First-principles data

Si: silicon with 1 F, 1 Sb and 1 Si added, structure 3c828b was studied in PBEsol, where its E − E_start equals -0.59 eV.